Simulation summary

non-crystalline In-Zn oxide of metal composition In:Zn = 1:2, H atom (neighbours Zn at 1.63 Å (which has 4 O), In at 1.84 Å (4 O); nearest O at 2.54 and 2.59 Å) at an O vacancy with one H 2.6 Å away (charge -1; as H on metal; the missing O was bonded to 2 In and 1 Zn; the metals nearest to the vacant site are Zn at 1.7 Å, In at 1.7 Å, In at 1.9 Å, In at 3.2 Å and Zn at 3.7 Å) | HSE06 on r²SCAN geometries (remark: such values missed their lab check, which had only other elements; a learned potential made the glass; metals trap two of the electrons, and in HSE06 such forms are almost never as stable as charge +1) | ²H C_Q: 0.059 MHz | EFG asymmetry parameter η: 0.51
substitutional Y on the B site (Y_B) in freestanding monolayer h-BN | rev-vdW-DF2 (remark: the electrons may not be bound; such values missed their lab check) | trap level E$_t$ − E$_v$ (0/−1): 3.99 eV | defect level ε(0/-1) with respect to the vacuum level: -1.99 eV
a-In–Ga–Zn–O with cation ratio In:Ga:Zn = 2:1:3, Zn atom (bonded to 4 O at 1.91 to 2.16 Å), non-defective cell, melt-quench realization 7 | r²SCAN (remark: such values missed their lab check; a learned potential made the glass; the sign means little, as η is near 1) | C_Q (e²qQ/h) of ⁶⁷Zn: -13.6 MHz | EFG asymmetry parameter η: 0.92
hydroxylated α-Al2O3(0001), with 15.3 bridging OH per nm², reaction O-H* + SiMe3(OEt) → O-SiMe3* + EtOH (first ligand exchange), 1.37 nm² cell | rev-vdW-DF2//r²SCAN+rVV10 (remark: r2SCAN+rVV10 missed its lab check on barriers; the path ends above the lowest product, and the step's own rise may be far lower) | overall reaction barrier, maximum energy rise from any state to a subsequent state, including product desorption: 2.24 eV
an O vacancy with 2 N in place of 2 O beside it near the interface of Al2O3 on GaN(0001), 0.8 Å into the amorphous Al2O3 from interface 1, the Ga face, (0001), of GaN against Al2O3 | r²SCAN (remark: one site in one model; a metastable level in HSE06; the glass itself may hold the carrier; involves a charge at which two N have bonded as N2 or its anion; the defect moves or rebonds away from this site; includes a wider rearrangement of the stack; the same calculation in HSE06 missed its lab check) | +3/+2 trap level above the GaN valence band edge: 0.78 eV | +2/+1 trap level above the GaN valence band edge: 0.83 eV
(111) face of bare platinum, ordered monolayer of the phosphonic acid C12H27O3P (R-PO(OH)2 → RPO3H* + ½ H2, R = dodecyl), packing density 3.75 molecules/nm², 1 per supercell | rev-vdW-DF2 (remark: not checked against measurements) | ΔE$_{rxn}$ per molecule (vs uncoated surface + gas, negative if favourable): -1.78 eV | reaction energy per unit area relative to the uncoated surface and gas-phase molecules (negative = favorable): -6.7 eV/nm² | surface work function prior to functionalisation: 5.99 eV
hydroxylated monoclinic HfO2(-111), with 2.3 terminal OH and 2.3 bridging OH per nm², O atom (in C4FeO4; bonded to C, and to Hf of the surface; one of 2 alike) of the adsorbed product of the step Fe(CO)5 → Fe(CO)4* + CO, coverage 0.76 per nm² | r²SCAN ΔSCF on r²SCAN+rVV10 geometries (remark: not checked against measurements; the product may have lower forms; less sure, as electrons probably drifted into a level that the hole pulls down) | O 1s CLS relative to gas-phase Fe(CO)$_5$ (O bonded to C, averaged over 5 atoms): -1.48 eV | final-state relaxation contribution to the O 1s core-level binding-energy shift vs. gaseous Fe(CO)$_5$ (O bonded to C, mean over 5 such atoms): -1.34 eV
cubic diamond (C), (Mg$_\text{C}$–Sn$_\text{C}$) defect complex, charge -1, spin 1/2, about C1 symmetry, nucleus: C with 4 C at 1.45 to 1.55 Å, 4.37 Å from the atom with the most spin | HSE06 | carbon-13 contact hyperfine coupling: 19.5 MHz | ¹³C anisotropic hyperfine parameter b (A∥ = a + 2b): 1.41 MHz | spin density integrated over the atom's Voronoi cell: 0.015 electrons | local s-channel spin population (PAW-sphere projection): 0.003 electrons | atomic p spin population ρ$_p$ (PAW sphere): 0.005 electrons